Computed values

compound; space group; system; functional; total magnetization of the cell [μB]; maximum local spin moment [μB]
SiSe2; P21/c; chlorine replacing selenium (site 1 of 4), with 3.12% chlorine; PBE+D3; 1; 0.605